Relaxed structures from a DFT study of these cases:
- N on Si's site with added H near the interface of pseudomorphic Si0.75Ge0.25 on Si(001)
- N on Si's site near the interface of pseudomorphic Si0.75Ge0.25 on Si(001)

They can include metastable forms and reference structures, such as a clean host or a free molecule. Learned potentials proposed many of the starting structures, and made any amorphous part.

A periodic cell (Ge30HNSi209, charge +1, net moment 1 μB), relaxed in r2SCAN:
241
Lattice="12.174 0 0 0 12.174 0 0 0 32.9198" pbc="T T T"
Si 7.923 0.586 0.699
Si 11.568 1.843 0.702
Si 3.042 3.021 0.718
Si 6.684 4.274 0.698
Ge 10.346 5.462 0.725
Si 1.832 6.673 0.712
Si 5.474 7.913 0.709
Ge 9.127 9.122 0.718
Ge 0.634 10.299 0.695
Si 4.276 11.553 0.718
Ge 0.022 0.013 2.095
Si 3.668 1.2 2.086
Ge 7.314 2.428 2.094
Si 10.969 3.617 2.12
Si 2.409 4.839 2.067
Si 6.11 6.096 2.062
Si 9.756 7.298 2.128
Si 1.233 8.467 2.111
Si 4.863 9.724 2.09
Si 8.485 10.962 2.099
Ge 4.253 5.478 3.443
Si 7.917 6.691 3.444
Si 1.877 0.588 3.473
Si 5.476 1.776 3.473
Si 9.165 3.001 3.494
Si 0.607 4.261 3.47
Si 11.588 7.88 3.486
Si 3.047 9.112 3.466
Si 6.679 10.331 3.464
Ge 10.326 11.542 3.51
Si 3.619 7.298 4.847
Si 7.303 8.497 4.799
Si 2.472 10.943 4.828
Si 6.094 12.147 4.847
Si 9.726 1.206 4.911
Ge 1.226 2.416 4.867
Ge 4.872 3.608 4.882
Ge 8.538 4.858 4.861
Si 0.01 6.065 4.869
Si 10.995 9.688 4.856
Si 7.891 0.584 6.243
Si 1.834 6.663 6.237
Ge 5.488 7.857 6.21
Ge 9.143 9.059 6.212
Si 4.267 11.57 6.203
Si 11.558 1.791 6.262
Si 3.038 3.03 6.295
Si 6.713 4.227 6.266
Si 10.386 5.447 6.261
Ge 0.652 10.332 6.256
Si 3.649 1.18 7.603
Si 7.313 2.403 7.61
Si 10.99 3.621 7.617
Si 2.437 4.864 7.64
Si 6.089 6.028 7.631
Si 9.727 7.235 7.632
Si 1.251 8.461 7.631
Ge 4.891 9.747 7.618
Si 0.012 0.003 7.652
Ge 8.527 10.917 7.663
Si 5.483 1.778 8.941
Si 1.845 0.605 9.004
Si 9.163 2.975 8.952
Si 0.618 4.249 9.01
Si 4.278 5.423 9.003
Si 7.906 6.623 8.987
Ge 11.564 7.899 9.01
Si 10.385 11.55 9.027
Ge 3.065 9.092 9.071
Si 6.691 10.267 9.065
Si 4.852 3.569 10.322
Si 8.547 4.797 10.291
Si 9.75 1.193 10.367
Si 1.269 2.443 10.369
Si 0.017 6.063 10.392
Si 10.958 9.745 10.414
Si 2.384 10.958 10.392
Ge 6.123 12.159 10.382
Ge 3.726 7.196 10.524
Ge 7.287 8.397 10.493
Si 6.777 3.998 11.53
Ge 11.6 1.798 11.746
Ge 10.306 5.497 11.74
Si 7.966 0.593 11.77
Si 3.07 3.05 11.764
Si 1.791 6.673 11.802
Si 9.138 9.156 11.781
Si 0.598 10.339 11.78
Ge 4.226 11.562 11.767
Si 5.521 7.77 12.067
H 6.24 5.625 12.891
Si 7.361 2.42 13.119
Si 2.575 4.921 13.137
Si 9.559 7.304 13.126
Si 1.174 8.512 13.137
Si 3.626 1.238 13.155
Ge 11.017 3.681 13.175
Ge 4.845 9.723 13.247
Si 8.522 10.959 13.161
Si 0.008 12.142 13.166
N 5.963 6.451 13.485
Si 1.823 0.603 14.518
Ge 5.488 1.877 14.513
Si 9.119 3.111 14.517
Si 0.731 4.306 14.518
Si 4.428 5.693 14.478
Si 7.642 6.776 14.477
Ge 11.451 7.932 14.51
Si 10.34 11.579 14.517
Si 2.947 9.146 14.575
Si 6.706 10.42 14.571
Si 4.927 3.79 15.847
Si 8.416 4.939 15.828
Si 6.074 0.042 15.937
Ge 9.712 1.257 15.904
Ge 1.236 2.452 15.909
Ge 0.005 6.091 15.915
Si 3.651 7.373 15.925
Si 7.254 8.588 15.924
Si 10.919 9.789 15.918
Si 2.404 10.988 15.918
Si 3.098 3.134 17.237
Si 10.27 5.51 17.228
Si 7.879 0.633 17.306
Si 11.553 1.865 17.299
Si 6.695 4.303 17.289
Si 1.845 6.725 17.297
Si 5.456 7.977 17.306
Si 9.112 9.149 17.273
Si 0.581 10.384 17.275
Si 4.239 11.598 17.272
Si 12.158 0.033 18.645
Si 3.666 1.281 18.608
Si 10.908 3.696 18.619
Si 2.438 4.901 18.645
Si 6.076 6.131 18.644
Si 9.725 7.326 18.628
Si 1.216 8.562 18.635
Si 8.499 10.975 18.645
Si 7.292 2.469 18.651
Si 4.849 9.795 18.664
Si 1.827 0.66 19.975
Si 5.47 1.858 20.008
Si 9.116 3.07 20.01
Si 0.582 4.297 19.976
Si 4.256 5.512 20.011
Si 7.905 6.727 20.005
Si 11.56 7.933 19.986
Si 3.028 9.17 20.013
Si 6.684 10.378 20.018
Si 10.333 11.586 20.001
Si 1.197 2.47 21.345
Si 6.079 0.032 21.372
Si 9.726 1.238 21.364
Si 4.86 3.682 21.369
Si 8.51 4.897 21.367
Si 12.167 6.114 21.356
Si 3.643 7.338 21.368
Si 7.296 8.547 21.371
Si 10.949 9.758 21.355
Si 2.428 11.006 21.356
Si 7.906 0.631 22.731
Si 11.557 1.846 22.718
Si 3.025 3.071 22.716
Si 6.688 4.282 22.73
Si 10.343 5.5 22.721
Si 1.817 6.719 22.723
Si 5.471 7.935 22.73
Si 9.127 9.15 22.726
Si 0.602 10.377 22.715
Si 4.252 11.592 22.727
Si 12.165 0.021 24.084
Si 3.639 1.244 24.082
Si 7.298 2.455 24.091
Si 10.95 3.671 24.083
Si 2.425 4.891 24.085
Si 6.08 6.107 24.091
Si 9.736 7.322 24.086
Si 1.212 8.548 24.08
Si 4.862 9.762 24.087
Si 8.517 10.975 24.089
Si 1.819 0.625 25.446
Si 5.469 1.841 25.445
Si 9.127 3.057 25.449
Si 0.603 4.276 25.447
Si 4.254 5.491 25.447
Si 7.911 6.708 25.448
Si 11.563 7.93 25.445
Si 3.038 9.147 25.445
Si 6.691 10.361 25.448
Si 10.344 11.581 25.45
Si 6.079 0.012 26.808
Si 9.735 1.231 26.814
Si 1.213 2.449 26.811
Si 4.864 3.663 26.809
Si 8.517 4.879 26.811
Si 12.169 6.101 26.809
Si 3.647 7.317 26.805
Si 7.303 8.533 26.808
Si 10.954 9.752 26.81
Si 2.43 10.971 26.807
Si 7.906 0.615 28.17
Si 11.565 1.835 28.175
Si 3.043 3.05 28.172
Si 6.691 4.263 28.172
Si 10.345 5.481 28.171
Si 1.825 6.703 28.169
Si 5.477 7.915 28.164
Si 9.129 9.138 28.171
Si 0.609 10.355 28.17
Si 4.257 11.572 28.172
Si 0.004 0.005 29.532
Si 3.652 1.224 29.537
Si 7.298 2.436 29.537
Si 10.955 3.657 29.541
Si 2.435 4.876 29.531
Si 6.078 6.087 29.53
Si 9.733 7.305 29.529
Si 1.219 8.527 29.532
Si 4.872 9.739 29.524
Si 8.52 10.964 29.533
Si 1.829 0.607 30.898
Si 5.477 1.824 30.907
Si 9.126 3.037 30.898
Si 0.617 4.261 30.896
Si 4.257 5.476 30.901
Si 7.904 6.693 30.888
Si 11.564 7.904 30.883
Si 3.055 9.122 30.891
Si 6.694 10.346 30.891
Si 10.352 11.571 30.89
Si 8.497 4.862 32.246
Si 7.278 8.51 32.246
Si 10.956 9.731 32.226
Si 2.476 10.955 32.244
Si 9.745 1.214 32.267
Si 1.222 2.432 32.261
Si 4.859 3.648 32.27
Si 0.018 6.09 32.252
Si 3.651 7.299 32.269
Si 6.093 12.165 32.264

A periodic cell (Ge30HNSi209, charge +1, net moment 1 μB), relaxed in r2SCAN:
241
Lattice="12.174 0 0 0 12.174 0 0 0 32.9198" pbc="T T T"
Si 7.903 0.595 0.694
Si 11.551 1.849 0.699
Si 3.026 3.028 0.718
Si 6.668 4.282 0.695
Ge 10.329 5.467 0.722
Si 1.816 6.682 0.715
Si 5.457 7.924 0.711
Ge 9.107 9.132 0.718
Ge 0.615 10.305 0.695
Si 4.254 11.564 0.722
Ge 12.168 0.018 2.094
Si 3.637 1.211 2.094
Ge 7.291 2.436 2.09
Si 10.945 3.621 2.116
Si 2.387 4.844 2.068
Si 6.087 6.104 2.059
Si 9.73 7.303 2.121
Si 1.211 8.476 2.114
Si 4.84 9.737 2.093
Si 8.457 10.973 2.095
Ge 4.229 5.492 3.442
Si 7.89 6.703 3.441
Si 1.837 0.604 3.482
Si 5.45 1.79 3.471
Si 9.138 3.012 3.493
Si 0.58 4.267 3.465
Si 11.556 7.889 3.478
Si 3.021 9.134 3.472
Si 6.652 10.35 3.469
Ge 10.289 11.562 3.507
Si 3.587 7.314 4.843
Si 7.271 8.51 4.794
Si 10.951 9.701 4.836
Si 2.445 10.967 4.84
Si 9.688 1.223 4.919
Ge 1.165 2.426 4.882
Ge 4.84 3.619 4.879
Ge 8.503 4.868 4.857
Si 12.146 6.069 4.855
Si 6.067 12.17 4.856
Si 1.788 6.678 6.217
Ge 5.455 7.877 6.207
Ge 9.107 9.076 6.205
Ge 0.596 10.357 6.232
Si 4.242 11.607 6.219
Si 7.856 0.614 6.262
Si 11.489 1.824 6.301
Si 2.997 3.034 6.279
Si 6.677 4.24 6.266
Si 10.35 5.457 6.255
Si 3.626 1.22 7.63
Si 7.271 2.433 7.638
Si 2.372 4.861 7.601
Si 6.047 6.042 7.623
Si 9.694 7.245 7.612
Si 1.185 8.484 7.591
Ge 4.866 9.771 7.615
Si 12.14 0.013 7.651
Si 10.89 3.657 7.672
Ge 8.497 10.933 7.658
Si 4.205 5.419 8.95
Si 1.807 0.604 8.991
Si 5.452 1.837 8.993
Si 0.57 4.256 9
Si 7.875 6.647 8.966
Ge 11.518 7.918 8.997
Ge 2.991 9.127 9.006
Si 10.339 11.576 9.037
Si 9.045 3.058 9.06
Si 6.668 10.298 9.069
Si 1.203 2.426 10.342
Ge 6.096 0.012 10.393
Si 9.693 1.224 10.379
Si 4.786 3.638 10.365
Si 8.372 4.901 10.432
Si 12.135 6.069 10.368
Ge 3.6 7.211 10.391
Si 10.918 9.76 10.413
Si 2.36 10.96 10.381
Ge 7.262 8.404 10.464
Ge 11.558 1.794 11.746
Si 3 2.983 11.735
Ge 10.273 5.522 11.749
Si 7.901 0.71 11.795
Si 6.469 4.412 11.811
Si 1.746 6.65 11.769
Si 9.1 9.188 11.794
Si 0.582 10.331 11.769
Ge 4.232 11.479 11.767
Si 5.427 7.601 11.857
N 5.707 5.917 12.849
Si 3.621 1.179 13.138
Si 7.263 2.577 13.143
Si 2.434 4.833 13.083
Si 9.738 7.384 13.146
Si 1.252 8.519 13.113
Ge 10.961 3.675 13.168
Ge 4.916 9.572 13.198
Si 8.508 11.03 13.155
Si 0.002 12.135 13.158
H 6.532 6.18 13.451
Si 4.36 5.497 14.26
Si 1.827 0.567 14.509
Ge 5.472 1.812 14.519
Si 9.097 3.103 14.532
Si 0.663 4.262 14.519
Ge 11.593 7.965 14.531
Si 3.021 9.107 14.548
Si 6.742 10.351 14.547
Si 10.35 11.571 14.517
Si 8.166 6.812 14.74
Si 4.936 3.745 15.806
Si 3.756 7.271 15.792
Ge 9.724 1.242 15.899
Ge 1.25 2.422 15.903
Ge 0.054 6.077 15.924
Si 10.961 9.793 15.926
Si 2.445 10.948 15.896
Si 6.094 12.146 15.916
Si 8.578 4.886 15.957
Si 7.357 8.591 15.968
Si 3.12 3.111 17.226
Si 1.945 6.684 17.242
Si 5.506 7.922 17.25
Si 7.894 0.602 17.294
Si 11.575 1.84 17.302
Si 6.715 4.294 17.259
Si 10.392 5.474 17.33
Si 9.182 9.168 17.325
Si 0.629 10.367 17.273
Si 4.264 11.565 17.263
Si 0.02 0.012 18.645
Si 3.694 1.256 18.595
Si 7.308 2.453 18.626
Si 2.479 4.877 18.639
Si 6.109 6.107 18.632
Si 1.275 8.521 18.597
Si 4.88 9.742 18.624
Si 10.987 3.65 18.677
Si 9.772 7.316 18.655
Si 8.541 10.983 18.674
Si 1.86 0.645 19.973
Si 5.495 1.839 19.997
Si 9.137 3.049 20.002
Si 0.649 4.272 20.008
Si 4.292 5.492 20.006
Si 7.934 6.708 20.002
Si 11.62 7.915 19.984
Si 3.065 9.143 19.996
Si 6.705 10.348 20
Si 10.375 11.583 20.017
Si 2.458 10.982 21.342
Si 6.099 0.007 21.357
Si 9.752 1.23 21.372
Si 1.245 2.445 21.365
Si 4.889 3.661 21.365
Si 8.534 4.877 21.362
Si 0.028 6.096 21.363
Si 3.669 7.316 21.362
Si 7.318 8.528 21.365
Si 10.989 9.741 21.352
Si 7.924 0.61 22.723
Si 11.583 1.841 22.723
Si 3.063 3.054 22.729
Si 6.712 4.266 22.728
Si 10.366 5.486 22.717
Si 1.847 6.707 22.728
Si 5.493 7.92 22.727
Si 9.154 9.133 22.715
Si 0.632 10.366 22.713
Si 4.274 11.576 22.72
Si 0.01 0.01 24.082
Si 3.663 1.224 24.087
Si 7.314 2.436 24.086
Si 10.969 3.662 24.086
Si 2.446 4.878 24.089
Si 6.096 6.091 24.087
Si 9.752 7.308 24.082
Si 1.231 8.537 24.081
Si 4.879 9.747 24.083
Si 8.536 10.958 24.081
Si 1.833 0.618 25.446
Si 5.487 1.829 25.448
Si 9.14 3.046 25.445
Si 0.618 4.27 25.449
Si 4.27 5.483 25.449
Si 7.924 6.698 25.445
Si 11.576 7.922 25.442
Si 3.053 9.14 25.446
Si 6.706 10.35 25.443
Si 10.357 11.572 25.445
Si 6.09 0 26.807
Si 9.744 1.221 26.811
Si 1.221 2.442 26.81
Si 4.873 3.653 26.809
Si 8.523 4.868 26.808
Si 0.003 6.095 26.809
Si 3.655 7.31 26.806
Si 7.309 8.523 26.806
Si 10.96 9.744 26.808
Si 2.438 10.963 26.807
Si 7.912 0.61 28.169
Si 11.569 1.832 28.173
Si 3.047 3.048 28.171
Si 6.695 4.26 28.171
Si 10.347 5.478 28.168
Si 1.829 6.702 28.169
Si 5.481 7.912 28.165
Si 9.132 9.134 28.17
Si 0.612 10.351 28.168
Si 4.261 11.569 28.171
Si 0.001 0.002 29.53
Si 3.649 1.221 29.535
Si 7.296 2.431 29.535
Si 10.953 3.655 29.539
Si 2.433 4.874 29.531
Si 6.075 6.084 29.53
Si 9.729 7.301 29.527
Si 1.216 8.525 29.532
Si 4.868 9.736 29.524
Si 8.517 10.96 29.533
Si 1.822 0.609 30.897
Si 5.469 1.826 30.904
Si 9.12 3.039 30.895
Si 0.61 4.264 30.895
Si 4.251 5.479 30.902
Si 7.897 6.696 30.887
Si 11.557 7.906 30.882
Si 3.047 9.125 30.892
Si 6.684 10.35 30.891
Si 10.346 11.572 30.888
Si 8.484 4.863 32.242
Si 7.264 8.514 32.245
Si 10.941 9.732 32.225
Si 2.461 10.958 32.245
Si 9.732 1.215 32.263
Si 1.209 2.434 32.26
Si 4.846 3.65 32.269
Si 0.006 6.093 32.252
Si 3.638 7.302 32.271
Si 6.074 12.169 32.264

A periodic cell (Ge30HNSi209, charge +2), relaxed in r2SCAN:
241
Lattice="12.174 0 0 0 12.174 0 0 0 32.9198" pbc="T T T"
Si 7.903 0.592 0.693
Si 11.551 1.846 0.698
Si 3.027 3.026 0.718
Si 6.668 4.279 0.695
Ge 10.329 5.464 0.72
Si 1.815 6.678 0.713
Si 5.456 7.922 0.71
Ge 9.107 9.129 0.717
Ge 0.615 10.303 0.696
Si 4.254 11.561 0.722
Ge 12.166 0.019 2.096
Si 3.635 1.21 2.093
Ge 7.289 2.435 2.091
Si 10.943 3.621 2.115
Si 2.385 4.844 2.068
Si 6.084 6.103 2.059
Si 9.727 7.302 2.12
Si 1.208 8.474 2.113
Si 4.837 9.735 2.093
Si 8.454 10.972 2.095
Ge 4.23 5.489 3.445
Si 7.89 6.699 3.441
Si 1.838 0.601 3.483
Si 5.452 1.785 3.471
Si 9.14 3.008 3.493
Si 0.581 4.263 3.465
Si 11.556 7.885 3.477
Si 3.019 9.13 3.47
Si 6.651 10.347 3.468
Ge 10.288 11.559 3.505
Si 3.583 7.314 4.844
Si 7.27 8.509 4.795
Si 10.949 9.7 4.836
Si 2.443 10.964 4.838
Si 9.687 1.22 4.919
Ge 1.165 2.426 4.884
Ge 4.838 3.616 4.88
Ge 8.501 4.867 4.857
Si 12.144 6.067 4.855
Si 6.066 12.168 4.857
Si 1.789 6.675 6.219
Ge 5.456 7.874 6.207
Ge 9.108 9.073 6.205
Ge 0.595 10.356 6.231
Si 4.241 11.602 6.216
Si 7.858 0.611 6.262
Si 11.491 1.821 6.301
Si 2.999 3.032 6.282
Si 6.68 4.235 6.267
Si 10.351 5.453 6.254
Si 3.626 1.216 7.628
Si 7.273 2.431 7.64
Si 2.371 4.861 7.605
Si 6.044 6.04 7.623
Si 9.693 7.244 7.612
Si 1.183 8.485 7.59
Ge 4.866 9.771 7.616
Si 12.14 0.012 7.652
Si 10.889 3.655 7.672
Ge 8.497 10.932 7.659
Si 1.809 0.601 8.991
Si 5.452 1.832 8.991
Si 0.57 4.253 9.001
Si 4.208 5.418 8.954
Si 7.877 6.644 8.966
Ge 11.519 7.916 8.998
Ge 2.991 9.127 9.003
Si 10.34 11.575 9.038
Si 9.048 3.059 9.063
Si 6.67 10.294 9.071
Si 1.206 2.426 10.344
Ge 6.097 0.012 10.394
Si 9.693 1.224 10.38
Si 4.791 3.633 10.362
Si 8.378 4.903 10.433
Si 12.138 6.069 10.369
Ge 3.608 7.22 10.393
Si 10.918 9.759 10.412
Si 2.362 10.96 10.384
Ge 7.264 8.403 10.464
Ge 11.56 1.794 11.746
Si 3.005 2.983 11.734
Si 7.902 0.713 11.797
Si 6.473 4.41 11.81
Ge 10.278 5.527 11.753
Si 1.756 6.649 11.766
Si 9.104 9.188 11.797
Si 0.584 10.331 11.768
Ge 4.237 11.474 11.768
Si 5.436 7.602 11.861
N 5.707 5.911 12.842
Si 3.623 1.18 13.137
Si 7.267 2.578 13.146
Si 2.44 4.835 13.085
Si 1.25 8.517 13.108
Ge 10.962 3.679 13.169
Si 9.723 7.383 13.156
Ge 4.918 9.573 13.204
Si 8.507 11.031 13.152
Si 0.003 12.137 13.158
H 6.53 6.178 13.445
Si 4.369 5.498 14.258
Si 1.83 0.568 14.507
Ge 5.475 1.814 14.518
Si 9.102 3.109 14.535
Si 0.669 4.261 14.517
Ge 11.599 7.966 14.537
Si 3.02 9.106 14.55
Si 10.348 11.575 14.514
Si 6.745 10.357 14.551
Si 8.156 6.815 14.738
Si 4.939 3.749 15.805
Si 3.759 7.272 15.791
Ge 9.725 1.246 15.899
Ge 1.253 2.424 15.903
Ge 0.054 6.078 15.924
Si 10.956 9.797 15.922
Si 2.443 10.95 15.894
Si 6.095 12.153 15.917
Si 8.578 4.902 15.952
Si 7.35 8.587 15.959
Si 3.126 3.112 17.224
Si 1.954 6.683 17.243
Si 7.896 0.607 17.295
Si 11.578 1.84 17.301
Si 6.721 4.297 17.257
Si 10.4 5.478 17.334
Si 5.507 7.926 17.254
Si 9.184 9.165 17.321
Si 0.631 10.367 17.271
Si 4.265 11.566 17.262
Si 0.018 0.013 18.643
Si 3.694 1.257 18.595
Si 7.309 2.459 18.628
Si 2.481 4.877 18.64
Si 6.109 6.109 18.631
Si 1.27 8.521 18.594
Si 4.877 9.746 18.625
Si 10.99 3.652 18.677
Si 9.77 7.318 18.656
Si 8.535 10.983 18.669
Si 1.862 0.645 19.972
Si 5.497 1.84 19.997
Si 9.14 3.052 20.002
Si 0.653 4.274 20.009
Si 4.296 5.493 20.007
Si 7.934 6.709 20.004
Si 11.622 7.916 19.987
Si 3.065 9.144 19.997
Si 6.704 10.351 20.002
Si 10.376 11.579 20.014
Si 2.453 10.984 21.341
Si 6.098 0.011 21.358
Si 9.747 1.231 21.368
Si 1.243 2.446 21.365
Si 4.888 3.663 21.366
Si 8.535 4.88 21.364
Si 0.027 6.097 21.364
Si 3.667 7.319 21.362
Si 7.316 8.531 21.365
Si 10.986 9.742 21.353
Si 7.925 0.611 22.724
Si 11.582 1.838 22.719
Si 3.065 3.054 22.729
Si 6.713 4.267 22.728
Si 10.367 5.488 22.719
Si 1.848 6.708 22.729
Si 5.494 7.921 22.728
Si 9.154 9.134 22.716
Si 0.633 10.368 22.715
Si 4.275 11.577 22.72
Si 0.006 0.012 24.082
Si 3.661 1.225 24.086
Si 7.313 2.438 24.087
Si 10.965 3.663 24.084
Si 2.445 4.88 24.089
Si 6.095 6.093 24.088
Si 9.75 7.311 24.083
Si 1.229 8.539 24.081
Si 4.877 9.749 24.083
Si 8.533 10.959 24.082
Si 1.833 0.618 25.446
Si 5.488 1.829 25.448
Si 9.14 3.047 25.446
Si 0.618 4.268 25.447
Si 4.271 5.483 25.449
Si 7.925 6.699 25.446
Si 11.576 7.924 25.443
Si 3.054 9.14 25.446
Si 6.707 10.351 25.444
Si 10.357 11.571 25.446
Si 6.087 0.002 26.807
Si 9.74 1.222 26.81
Si 1.218 2.443 26.81
Si 4.87 3.654 26.808
Si 8.521 4.871 26.809
Si 0 6.096 26.808
Si 3.653 7.311 26.806
Si 7.307 8.525 26.806
Si 10.958 9.746 26.809
Si 2.435 10.965 26.807
Si 7.912 0.61 28.169
Si 11.568 1.831 28.172
Si 3.047 3.047 28.17
Si 6.695 4.259 28.171
Si 10.348 5.478 28.169
Si 1.829 6.7 28.168
Si 5.481 7.912 28.165
Si 9.132 9.134 28.17
Si 0.613 10.351 28.169
Si 4.261 11.568 28.171
Si 12.172 0.003 29.531
Si 3.646 1.222 29.535
Si 7.293 2.432 29.534
Si 10.95 3.654 29.538
Si 2.43 4.874 29.53
Si 6.072 6.084 29.53
Si 9.727 7.303 29.528
Si 1.213 8.525 29.532
Si 4.865 9.737 29.525
Si 8.513 10.961 29.533
Si 1.823 0.608 30.897
Si 5.469 1.825 30.904
Si 9.12 3.037 30.894
Si 0.61 4.261 30.894
Si 4.25 5.477 30.901
Si 7.897 6.694 30.886
Si 11.557 7.905 30.883
Si 3.047 9.122 30.891
Si 6.684 10.348 30.891
Si 10.346 11.57 30.887
Si 8.481 4.863 32.242
Si 7.261 8.513 32.245
Si 10.938 9.733 32.226
Si 2.458 10.958 32.245
Si 9.729 1.215 32.263
Si 1.207 2.435 32.261
Si 4.843 3.65 32.268
Si 0.003 6.091 32.251
Si 3.635 7.301 32.27
Si 6.071 12.17 32.265
